Simulation summary

With r2SCAN, we obtain for tetragonal Hf2WAu (space group No. 123) a mean Bader charge (Hf) of 1.39 e, a mean Bader charge (W) of -1.29 e and a mean Bader charge (Au) of -1.49 e. With r2SCAN+rVV10, we obtain for triclinic C10H9CdNO8 (space group No. 2) a mean Bader charge (N) of -1.33 e, a mean Bader charge (H) of 0.25 e, a mean Bader charge (Cd) of 1.41 e, a mean Bader charge (C) of 0.76 e and a mean Bader charge (O) of -1.25 e. With r2SCAN, we obtain for tetragonal Sr2Ir4InGa3 (space group No. 115) a mean Bader charge (Sr) of 1.42 e, a mean Bader charge (Ir) of -1.19 e, a mean Bader charge (In) of 0.58 e and a mean Bader charge (Ga) of 0.45 e. With r2SCAN+U, we obtain for triclinic CsK2V3F12 (space group No. 2) a mean Bader charge (Cs) of 0.93 e, a mean Bader charge (K) of 0.93 e, a mean Bader charge (V) of 2.13 e and a mean Bader charge (F) of -0.76 e.